Simulation summary

Within HSE06+D3(BJ), a vacant O site near the amorphous HfO₂/monolayer WS₂ interface (d = 6.1 Å from interface 2 into a-HfO₂, local coordination 3 × Hf) (remark: one site in one model; one charge is only metastable; a nearby site is lower; a lower state of another sort isn't counted; not converged with the cell's size; a lower structure may be missing; this method missed its lab check; includes rebonding) is found to have a vertical charge transition level (+1 → +2, at the charge-+1 geometry) above the valence band edge of monolayer WS₂ of 1.09 eV, a reorganization energy in the final charge state, q = +1 → +2 of 2.12 eV and a mass-weighted distortion ΔQ (+2/+1) of 15.0 amu^½ Å.